Formula	Case	Functional	Remark	Result
clean Si0.5Ge0.5(100)-p(2×2) with buckled dimers	surface Si atom (bonded to 2 Si and Ge, and to C of the adsorbate; 0.6 Å below the adsorbate-free surface's top heavy atom) beside intact adsorbed Ru(EtCp)2, coverage 0.82 per nm²	r2SCAN ΔSCF on r2SCAN+rVV10 geometries	its lab check passed, but had no case like this; one random arrangement of the alloy; partly dissociated, with a bond stretched by over 18%	Si 2p3/2 core-level binding energy (CLBE, from the surface's pre-adsorption vacuum level, aligned to one measured peak) 104.38 eV; Si 2p3/2 BE shift from the substrate signal 0.17 eV; initial-state Si 2p3/2 chemical shift referenced to the substrate signal 0.04 eV; core-hole screening contribution to the Si 2p3/2 BE shift relative to the substrate signal 0.13 eV
β-Si3N4(0001) with 6.0 NH2 and 6.0 NH per nm²	Si atom (in Cl4H3N2Si2; bonded to 3 Cl and Si) of the adsorbed product of the step N-Si(SiCl3)Cl2* + N2H4 → N-Si(SiCl3)Cl(NHNH2)* + HCl (earlier: Si2Cl6 binds at N-H and loses Cl as HCl; SiCl3 = trichlorosilyl), coverage 0.67 per nm²	HSE06 ΔSCF on r2SCAN+rVV10 geometries	its lab check passed, but had no case like this; the product may have lower forms	Si 2p3/2 core-level binding energy (CLBE, from the surface's pre-adsorption vacuum level, aligned to one measured peak) 107.39 eV; Si 2p3/2 BE shift from the substrate signal 2.71 eV
α-cristobalite SiO2 (101) with a trimethylsiloxy grafting density of 2.4 nm⁻² and a surface OH density of 2.4 nm⁻²	surface Si atom (bonded to O and 2 C, and to S of the adsorbate; 1.4 Å below the adsorbate-free surface's top heavy atom) beside reacted atomic S (turned into CH3S (with CH3 from the slab, on Si)), coverage 0.61 per nm²	r2SCAN ΔSCF on r2SCAN+rVV10 geometries	its lab check passed, but had no case like this; one of several forms of this termination; other products may be lower	Si 2p3/2 core-level binding energy (CLBE, from the surface's pre-adsorption vacuum level, aligned to one measured peak) 106.00 eV; Si 2p3/2 BE shift from the substrate signal -1.84 eV; initial-state Si 2p3/2 chemical shift referenced to the substrate signal -1.33 eV; core-hole screening contribution to the Si 2p3/2 BE shift relative to the substrate signal -0.51 eV
clean W(110) surface	Si atom (bonded to 4 W of the surface) of reacted SiH2 (split into Si (on W) and 2 × H (on W)), coverage 0.88 per nm²	PBEsol ΔSCF on r2SCAN+rVV10 geometries	its lab check passed, but had no case like this; other products may be lower	Si 2p3/2 binding energy (referenced to the Fermi level, calibrated to one measured line) 98.44 eV
bare anatase TiO2(101)	Si atom (in ClH2Si; bonded to 2 H and Cl, and to O of the surface) of reacted SiH2Cl2 (split into ClH2Si (on O and Ti) and Cl (on Ti)), coverage 0.86 per nm²	r2SCAN ΔSCF on r2SCAN+rVV10 geometries	its lab check passed, but had no case like this; other products may be lower	Si 2p3/2 core-level binding energy (CLBE, from the surface's pre-adsorption vacuum level, aligned to one measured peak) 107.24 eV
germanium (100) surface (2×1) whose dimers each carry one hydrogen atom and one OH group, with all the groups on the same side of the row	Si atom (in SiH4, which has no bond to the surface; bonded to 4 H) of reacted Si2H6 (split into H3OSi (with OH from the slab, on Ge) and H4Si (with no bond to the surface)), coverage 0.78 per nm²	r2SCAN ΔSCF on r2SCAN+rVV10 geometries	its lab check passed, but had no case like this; other products may be lower	Si 2p3/2 core-level binding energy (CLBE, from the surface's pre-adsorption vacuum level, aligned to one measured peak) 105.40 eV
bare Si(111), with adatoms and rest atoms (2×2)	surface Si atom (bonded to 3 Si, and to Al of the adsorbate; 1.0 Å below the adsorbate-free surface's top heavy atom; one of 2 alike) beside reacted AlMe3 (split into C2H6Al (on Si) and CH3 (on Si)), coverage 0.65 per nm²	PBEsol ΔSCF on r2SCAN+rVV10 geometries	its lab check passed, but had no case like this; the real surface's full reconstruction is left out; other products may be lower	Si 2p3/2 core-level binding energy (CLBE, from the surface's pre-adsorption vacuum level, aligned to one measured peak) 103.65 eV; Si 2p3/2 BE shift from the substrate signal -0.58 eV
clean Au(111) surface	Si atom (in C3H9Si; bonded to 3 C, and to Au of the surface) of the adsorbed product of the step SiMe3(NMe2) → SiMe3* + NMe2*, coverage 0.86 per nm²	RPBE ΔSCF on r2SCAN+rVV10 geometries	its lab check passed, but had no case like this; the real surface's full reconstruction is left out; the product may have lower forms	Si 2p3/2 binding energy (referenced to the Fermi level, calibrated to one measured line) 99.43 eV
bare m-HfO2(-111) surface	Si atom (in Cl3Si; bonded to 3 Cl, and to Hf of the surface) of the adsorbed product of the step SiCl3* → SiCl2* + Cl* (earlier: Si2Cl6 dissociates at its bond to SiCl3; SiCl3 = trichlorosilyl), coverage 0.76 per nm²	PBEsol ΔSCF on r2SCAN+rVV10 geometries	its lab check passed, but had no case like this; the product may have lower forms	Si 2p3/2 core-level binding energy (CLBE, from the surface's pre-adsorption vacuum level, aligned to one measured peak) 106.77 eV
bare CoSi2(111), ending in a Si-Co-Si trilayer	surface Si atom (bonded to 3 Co, and to N of the adsorbate; 0.1 Å above the adsorbate-free surface's top heavy atom) beside intact adsorbed SiH3(NMe2), coverage 0.91 per nm²	RPBE ΔSCF on r2SCAN+rVV10 geometries	its lab check passed, but had no case like this; at best metastable, as a reacted form is lower	Si 2p3/2 binding energy (referenced to the Fermi level, calibrated to one measured line) 99.49 eV; Si 2p3/2 BE shift from the substrate signal -0.01 eV
bare Co(0001)	Si atom (bonded to 2 H, and to 3 Co of the surface; one of 2 alike) of intact adsorbed Si2H6, coverage 1.19 per nm²	PBEsol ΔSCF on r2SCAN+rVV10 geometries	its lab check passed, but had no case like this; partly dissociated, with a bond stretched by over 18%; at best metastable, as a reacted form is lower	Si 2p3/2 binding energy (referenced to the Fermi level, calibrated to one measured line) 99.89 eV
bare TiN(100)	Si atom (in SiH3; bonded to 3 H, and to 2 Ti of the surface) of the adsorbed product of the step Si2H6 → SiH3* + SiH3*, coverage 0.86 per nm²	r2SCAN ΔSCF on r2SCAN+rVV10 geometries	its lab check passed, but had no case like this; the product may have lower forms	Si 2p3/2 binding energy (referenced to the Fermi level, calibrated to one measured line) 99.94 eV